First-principles data

1. Sr₂MgPd₃Ge₄ (C222), substitutional lanthanum impurity at the strontium site, substituted fraction x = 1/6: HSE06 substitution energy -1.18 eV
2. Li₂AgAsSe₃S (Cm): PBEsol mean electron effective mass 0.37 electron masses
3. ZrNb₂Mo₂ (Cmcm), (001)-oriented surface, 9.3 Å thick film: r2SCAN+rVV10 surface energy 2.54 J/m²
4. Sc4FeGa3 (P4/mmm): r2SCAN+rVV10 volume 17.5 Å³ per atom
5. ordered Ba₀.₅Ca₀.₅Au (P4/mmm): r²SCAN lattice constant a 3.821 Å, lattice constant c 7.502 Å
6. NbCo₄Ni (F4̄3m), neutral vacant niobium site, 24-atom simulation cell: LDA density of states within about 0.4 eV of the Fermi level 1.537 states/eV per atom, spin polarisation near the Fermi level -57.34 %, net spin moment of the cell 21.7 μB, largest spin moment on one atom 1.359 μB
7. BaCaPdO₃ (C2/c): vdW-DF-cx formation energy -2.26 eV per atom
8. ZnSbI (Cmcm), neutral I-on-Zn antisite, 30-atom cell: r2SCAN+D3(BJ) mean outward shift of the defect site's first shell of neighbours 0.445 Å, largest shift of a host atom 0.563 Å
9. ordered Mg₀.₂₅Cd₀.₅Zn₀.₂₅Te₀.₂₅S₀.₇₅ (Cm): PBEsol hole mass (harmonic mean over directions) 0.313 m_e, energy of mixing from MgCd2ZnTe4 and MgCd2ZnS4 in the P-42m structure 36.26 meV/atom
10. CrCo₅ (Amm2): MACE-MPA-0 (machine-learned potential) bulk modulus 209 GPa
11. Ti3WSi8 (C222), neutral Si vacancy (next to 5 Si, 4 Ti and 1 W), 24-atom cell, from the pure elements: r²SCAN formation energy 1.88 eV
12. cubic double perovskite Ba₂UZnO₆, neutral vacant uranium site, 40-atom simulation cell: PBEsol mean outward shift of the defect site's first shell of neighbours 0.231 Å, largest shift of a host atom 0.298 Å
13. HfVSe₃Te (Cm), two-dimensional crystal, layer count 1: HISS largest spin moment on one atom 1.910 μB
14. AuAl (P3̄1m), substitutional thallium impurity at the aluminum site, substituted fraction x = 1/18: r²SCAN substitution energy 1.67 eV
15. ScHf5N6 (C2/m), S substituting for N (site 1 of 2), 1 in 18: r2SCAN+SOC density of states within about 0.4 eV of the Fermi level 0.292 states/eV per atom
16. Pd₇Cu₅ (C2/m), (100)-oriented surface, 10.8 Å thick film: HSE06 work function 4.83 eV
17. Cr₂TiO₄ (C2/c): PBEsol+DMFT largest lasting moment of a d shell in the paramagnet 3.850 μB, largest instantaneous moment of a d shell 3.917 μB
18. L12 Fe3Pt (Pm-3m), (311) surface, 5.5 Å film: PBEsol density of states within about 0.2 eV of the Fermi level 1.117 states/eV per atom, spin polarisation near the Fermi level -64.41 %, largest spin moment on one atom 2.970 μB
19. GdCrO₃ (Pnma), substitutional nitrogen impurity at the oxygen site (4-fold site), substituted fraction x = 1/24: PBEsol (remark: not the ground state) net spin moment of the cell 79 μB, largest spin moment on one atom 6.886 μB
20. Y₂TeSe₂ (C2/m): mBEEF hole mass (harmonic mean over directions) 0.431 m_e
21. FeGa3 (P42/mnm), Hg substituting for Ga (3-fold site), 1 in 24: LDA (remark: doubtful: it includes the strain energy of another functional's geometry) substitution energy 1.27 eV
22. CaLa₂Ni₄Ga₂ (C2/m), (110)-oriented surface, 7.6 Å thick film: r²SCAN density of states within about 0.2 eV of the Fermi level 0.594 states/eV per atom
23. SrZn, slab cut parallel to the (001) plane, around 12 Å in thickness: optPBE-vdW work function 2.95 eV
24. Ta₂Co₃Cu₃ (Cm), (010)-oriented surface, 7.2 Å thick film: LDA (remark: doubtful: it includes the strain energy of another functional's geometry) surface energy 3.20 J/m²